compound, case, method, remark, Franck–Condon level for +1 → 0 above the valence band top of 4H-SiC [eV], relaxation energy after the vertical transition from charge +1 to 0 [eV], Franck–Condon level for 0 → +1 above the valence band top of 4H-SiC [eV], relaxation energy after the vertical transition from charge 0 to +1 [eV], configuration coordinate displacement ΔQ for the +1/0 transition [amu^½ Å]
"near-interface Si vacancy, SiO₂ on the polar faces of 4H SiC, model no. 4", "C-coordinated site (CN = 4) in 4H-SiC, d = 6.4 Å from interface 2, (0001̄) C face in contact with SiO₂", HSE06, one site in one model; the defect moves or rebonds away from this site; a broken-symmetry spin state; this method missed its lab check, 2.55, 0.56, 1.46, 0.53, 2.1